A surface Ta atom (bonded to 5 N, and to I of the adsorbate; 0.6 Å below the adsorbate-free surface's top heavy atom; one of 2 alike) beside intact adsorbed SiH2I2 on clean c-TaN(100) with a distorted structure (coverage 0.65 × 10¹⁴ cm⁻²) was studied in r2SCAN ΔSCF on r2SCAN+rVV10 geometries (remark: its lab check passed, but had no case like this; the thin slab distorts; the surface is metastable, as it has a lower form; the slab is probably too thin, so it may be 0.4 eV off; at best metastable, as a reacted form is lower), where its Ta 4f7/2 core-level shift with respect to the substrate line equals -0.15 eV, its Ta 4f7/2 CLS in the initial-state approximation, relative to the substrate peak equals -0.23 eV and its final-state contribution to the Ta 4f7/2 core-level shift relative to the substrate peak equals 0.08 eV.